Simulation summary

Q: What does HSE06 give for the $\mathrm{Hf_{Y}}$ defect in YRhAu$_2$ (P4/mmm) (1 of 8 replaced)?
A: The substitution energy is 0.81 eV.

Q: What does LDA give for the $\mathrm{V_{I}}^{0}$ defect (site 1 of 3) in a sheet of HgI$_2$ (calculated in a cell of 24 atoms) (remark: doubtful)?
A: The work function is 4.52 eV.

Task: estimate the HSE12s result for ordered Cd$_{0.75}$Hg$_{0.25}$Se (Pmc2$_1$).
Answer: calculated smallest direct gap 1.228 eV

Task: estimate the HSE06 result for the $\mathrm{Cd_{Al}}$ defect (site 2 of 2) in ordered Ga$_{0.4}$Al$_{0.6}$P (C2) (1 of 9 replaced).
Answer: calculated widest gap near the Fermi level 2.138 eV and calculated gap between filled and empty levels 0.000 eV

Task: estimate the LDA result for Sb substituting for Co (6-fold site) in Hf4Co7Ge6 (Im-3m) (1 in 14) (remark: doubtful: it includes the strain energy of another functional's geometry).
Answer: substitution energy 5.36 eV

Task: estimate the HSE06 result for a neutral Al vacancy (8-fold site) in Hf4Ta2Al3C3 (C2/c) (24-atom cell).
Answer: density of states within about 0.4 eV of the Fermi level 0.369 states/eV per atom

Task: estimate the r2SCAN+rVV10 result for Ru substituting for Fe in K3NaFe2O8 (P-3m1) (1 in 6).
Answer: net spin moment of the cell 12 μB and largest spin moment on one atom 1.348 μB

Task: estimate the r2SCAN result for the (11-20) surface of YAgS2 (P3m1) (6.0 Å film).
Answer: surface energy 0.71 J/m²

Q: What does LDA+U give for the (0 0 1) face of Co$_4$InO$_8$ (F$\bar{4}$3m) (12.2 Å thick layer)?
A: The density of states within about 0.2 eV of the Fermi level is 0.312 states/eV per atom, the spin polarisation near the Fermi level is 70.76 % and the largest spin moment on one atom is 1.442 μB.

Q: What does r2SCAN give for the (11$\bar{2}$0) face of CePdP (P6$_3$/mmc) (4.1 Å thick layer)?
A: The electron affinity is 3.43 eV.

Task: estimate the r2SCAN result for a two-dimensional (2D) nanosheet of ZrSn$_2$SSe$_5$ (Cm) (1 layer thick).
Answer: ionization potential 6.22 eV

Q: What does MACE-MPA-0 (machine-learned potential) give for Li$_4$NpO$_5$ (I4/m)?
A: The shear modulus (Hill average) is 53.97 GPa, the Young's modulus (Hill average) is 132.3 GPa, the elastic constant C11 is 126.3 GPa, the elastic constant C12 is 38.60 GPa, the elastic constant C13 is 56.46 GPa and the elastic constant C33 is 186.0 GPa.